First-principles data

- low-density non-crystalline InGaZnO4 (mass density 5.24 g/cm³), Ga atom (bonded to 4 O at 1.79 to 1.91 Å), pristine, quenched model 8: r2SCAN with semicore states (remark: such values missed their lab check; a learned potential made the glass) ⁷¹Ga quadrupole coupling constant (C_Q) -23.9 MHz
- amorphous indium gallium zinc oxide with an atomic ratio of In:Ga:Zn = 2:2:1, Ga atom (bonded to 5 O at 1.87 to 1.98 Å), pristine, quenched model 8: r2SCAN with semicore states (remark: such values missed their lab check; a learned potential made the glass) ⁷¹Ga quadrupole coupling constant (C_Q) 6.2 MHz
- amorphous gallium zinc oxide with an atomic Ga:Zn ratio of 5:1, Ga atom (bonded to 4 O; 3.81 Å from the defect) at interstitial H (charge -1; as a hydroxyl; nearest metals Zn at 2.4 Å, Ga at 2.4 Å, Ga at 2.9 Å, Ga at 3.1 Å and Ga at 3.6 Å): LAK on r2SCAN geometries (remark: such values missed their lab check; a learned potential made the glass; metals trap two of the electrons, and in HSE06 such forms are almost never as stable as charge +1; includes a lasting rearrangement of the glass) ⁷¹Ga quadrupole coupling constant (C_Q) 31.8 MHz
- glassy Ga2O3, Ga atom (bonded to 4 O; 3.60 Å from the defect) at an O vacancy (charge 0; the missing O was bonded to 3 Ga; nearest metals Ga at 1.5 Å, Ga at 1.6 Å, Ga at 2.5 Å, Ga at 3.3 Å and Ga at 3.3 Å): HSE06 on r2SCAN geometries (remark: such values missed their lab check; a learned potential made the glass) ⁷¹Ga quadrupole coupling constant (C_Q) -22.8 MHz
- amorphous In-Ga oxide (In:Ga = 1:5), Ga atom (bonded to 5 O; 3.79 Å from the defect) at an O vacancy (charge +2; the missing O was bonded to 3 Ga; nearest metals Ga at 2.1 Å, Ga at 2.6 Å, Ga at 2.7 Å, Ga at 3.1 Å and Ga at 3.4 Å): LAK on r2SCAN geometries (remark: such values missed their lab check; a learned potential made the glass; includes a lasting rearrangement of the glass) ⁷¹Ga quadrupole coupling constant (C_Q) -12.7 MHz
- amorphous indium gallium oxide with an atomic In:Ga ratio of 1:2, Ga atom (bonded to 6 O; to 5 O without the defect; 2.35 Å from the defect) at interstitial H (charge -1; as a hydroxyl; nearest metals Ga at 2.3 Å, Ga at 2.5 Å, In at 2.7 Å, Ga at 2.9 Å and In at 3.1 Å): r2SCAN (remark: such values missed their lab check; a learned potential made the glass; metals trap two of the electrons, and in HSE06 such forms are almost never as stable as charge +1) ⁷¹Ga quadrupole coupling constant (C_Q) 10.3 MHz, quadrupole asymmetry parameter η 0.61
- amorphous indium gallium zinc oxide with an atomic ratio of In:Ga:Zn = 1:3:2, Ga atom (bonded to 4 O; 2.22 Å from the defect) at interstitial H (charge -1; as H on metal; nearest metals Zn at 1.6 Å, Ga at 2.2 Å, Zn at 2.7 Å, Ga at 2.9 Å and In at 3.0 Å): HSE06 on r2SCAN geometries (remark: such values missed their lab check; a learned potential made the glass; usually not the lowest form at this charge) ⁷¹Ga quadrupole coupling constant (C_Q) -15.7 MHz
- amorphous indium gallium zinc oxide with an atomic ratio of In:Ga:Zn = 1:2:1, Ga atom (bonded to 4 O; 3.08 Å from the defect) at interstitial H (charge -1; as a hydroxyl; nearest metals Zn at 2.3 Å, Ga at 2.4 Å, Zn at 2.9 Å, In at 2.9 Å and Ga at 3.0 Å): r2SCAN (remark: such values missed their lab check; a learned potential made the glass; metals trap two of the electrons, and in HSE06 such forms are almost never as stable as charge +1; includes a lasting rearrangement of the glass) ⁷¹Ga quadrupole coupling constant (C_Q) -17.6 MHz, quadrupole asymmetry parameter η 0.43